First-principles data

Within HSE06, Y3LuC3 (#9) (on the lattice of LuSc3C3) is found to have a calculated E_g (direct) of 0.322 eV and a directional harmonic mean hole mass ⟨1/m_h*⟩⁻¹ of 0.090 m0.
SbIr7 (Fm-3m) was studied in SevenNet-0 (machine-learned potential), where its Voigt–Reuss–Hill shear modulus equals 51.09 GPa, its polycrystalline Young's modulus (Hill) equals 145.4 GPa, its maximum zone-centre vibrational frequency of the computational cell equals 142.4 1/cm, its VRH Poisson's ratio equals 0.423, its longitudinal wave velocity of the polycrystalline aggregate equals 4.389 km/s and its v_t (polycrystal) equals 1.604 km/s.
ZrMnGaC (#187) was studied in PET-OMat-S (machine-learned potential), where its c44 equals 91.43 GPa, its VRH Poisson's ratio equals 0.258, its longitudinal wave velocity of the polycrystalline aggregate equals 5.928 km/s, its v_t (polycrystal) equals 3.385 km/s and its elastic-constant Debye temperature T_D equals 465.0 K.
WRhCoCu (F-43m) (on the lattice of NbRhCoCu) was studied in PBEsol, where its magnetization M equals 0.20 μ_B/atom.